Within transition-state theory on HSE06-D3(BJ)//r²SCAN+rVV10, the reaction O-H* + HfCp2Me2 → O-Hf(C5H5)Me2* + CpH (HfCp2Me2 = bis(cyclopentadienyl)dimethylhafnium) on amorphous HfO₂ with 6.7 OH per 100 Å² of surface (1.19 nm² slab cell, gas phase at 10 Pa) (remark: r2SCAN+rVV10 missed its lab check on sticking probabilities; one patch of a glass that a learned potential made; with estimated vibrations) is found to have a log10 of the net rate per site in s⁻¹ at 150 °C, for this reaction in the absence of competing ones of -4.9, a log10 of the net rate per site in s⁻¹ at 250 °C, for this reaction in the absence of competing ones of -2.2, a log10 of the net rate per site in s⁻¹ at 350 °C, for this reaction in the absence of competing ones of -2.1 and a log10 of the net rate per site in s⁻¹ at 450 °C, for this reaction in the absence of competing ones of -2.2.

Within B2GP-PLYP-D3(BJ)//ωB97X-D3(BJ), gaseous [NbF5]2 (name: niobium pentafluoride dimer) (remark: not checked against measurements) is found to have a VIE of 15.13 eV, an ionization energy (adiabatic) of 12.97 eV, a vertical electron affinity of 2.11 eV, an adiabatic electron affinity (EA_a) of 2.86 eV and a negative-ion vertical detachment energy of 3.79 eV.

Within scalar-relativistic CCSD(T), an isolated pair of neutral Br and Sr atoms (lowest electronic state found, head-on collision, by centre-of-mass energy) (remark: not checked against measurements) is found to have an internuclear separation at closest approach for E = 1 eV of 2.039 angstrom, an internuclear separation at closest approach for E = 3 eV of 1.950 angstrom, an internuclear separation at closest approach for E = 10 eV of 1.757 angstrom, an internuclear separation at closest approach for E = 30 eV of 1.495 angstrom, an internuclear separation at closest approach for E = 100 eV of 1.159 angstrom and an internuclear separation at closest approach for E = 300 eV of 0.876 angstrom.

the reaction CHCHC* → C2H2* + C* on Si-terminated C54-TiSi2(111) was studied in rev-vdW-DF2 (remark: this method missed its lab check; the saddle has no imaginary mode on a rigid slab), where its transition-state energy relative to the adsorbed reactant equals 1.21 eV.

the aqueous cleavage of the Si-O bond of Si(CH3)3-OSi(CH3)3 by OH⁻ (3 further explicit waters, etchant at 1 mol/L, associative path) was studied in PBE0-D3(BJ)/SMD//B3LYP-D4 (remark: this method missed its lab check), where its G(reactant complex) − G(separated reactants) at 25 °C equals 33.2 kJ/mol, its ΔG‡(TS1) vs. separated reactants (Si–O formation, 25 °C) equals 90.0 kJ/mol, its relative Gibbs energy of the intermediate adduct (25 °C, separated reactants taken as zero) equals 86.5 kJ/mol, its Gibbs energy of the Si–O cleavage transition state (TS2) at 25 °C measured from the reactants at infinite separation equals 95.9 kJ/mol and its product-complex free energy at 25 °C, referenced to the free reactants equals 19.7 kJ/mol.

The reaction OH* + aniline → NHPh* + H2O (surface group's replacement) on OH-covered bixbyite Y₂O₃(111), bridging OH site density 3.1 per nm² (surface cell area 1.94 nm²) was studied in HSE06-D3(BJ)//r²SCAN+rVV10 (remark: not checked against measurements; a higher saddle may lie on the way; the product isn't quite the equation's), where its Ea (relative to the adsorbed state) equals 1.00 eV, its ETS relative to separated reactants equals -0.68 eV, its Ea,rev (from an intermediate) equals 0.33 eV and its energetic span of the reaction path, desorption included (largest rise from any state to a later one) equals 2.11 eV.

A Zn atom (bonded to 4 O; 3.83 Å from the defect) at an O vacancy (charge 0; the missing O was bonded to 1 Ga and 3 Zn; nearest metals Zn at 1.5 Å, Ga at 1.6 Å, Zn at 2.2 Å, Zn at 2.6 Å and Zn at 2.8 Å) in amorphous In-Ga-Zn oxide (In:Ga:Zn = 1:1:4) was studied in HSE06 on r²SCAN geometries (remark: such values missed their lab check; a learned potential made the glass; includes a lasting rearrangement of the glass), where its ⁶⁷Zn NQCC (C_Q) equals 18.2 MHz.

bulk SiGe (F-43m) in which B substitutes for 6.25% of the Si (N_B = 1.5×10²¹ cm⁻³) (long-range-ordered alloy, regularly spaced neutral dopants, constrained to the pristine r2SCAN cell, no SO coupling) was studied in r²SCAN (remark: not checked against measurements), where its conduction band energy at the L point with respect to the CBM in the pristine host equals 0.421 eV and its change from undoped to doped in the band-edge-referenced energy of the L conduction valley equals -0.048 eV.